compound  space group  method  formation energy [eV per atom]  measured
gamma-indium monoselenide  R3m, #160  r²SCAN+rVV10  -0.65  formation enthalpy -118 kJ/mol (rhombohedral, 298 K)